Calculated properties

crystal  symmetry  case  theory  remark  average DOS within approximately ±0.4 eV of the Fermi level [states/eV per atom]
PtAl4Si  R-3m, #166  neutral Al_Si, supercell size: 24 atoms  HSE06 hybrid DFT  doubtful  0.287
Sr2Au4AgZn3  C222, #21  -  DFT (PBEsol)  -  0.382
In4NPAs2  P-42m, #111  Ge_As, 1 out of 8  r2SCAN+SOC  -  0.160
TiPt4Se10  P-3m1, #164  Al_Pt (site 1 of 2), 1 out of 12  HSE06+D3(BJ)  -  0.143
Sr3Au2Sn2  C2/m  neutral Sn vacancy, 28-atom cell  DFT (PBEsol)  -  0.527
ScTe  P63/mmc, #194  Zr_Sc, 1 out of 16  r2SCAN meta-GGA  -  0.697
Hf2CrSi2  P4/mbm  Cu substituting for Cr, 1 in 6  r2SCAN meta-GGA  -  0.439
Hf2CoCu3Al2  P3m1, #156  neutral Al_Cu (next to 3 Al, 1 Co, 3 Cu and 4 Hf), supercell size: 32 atoms  HSE12s  -  0.332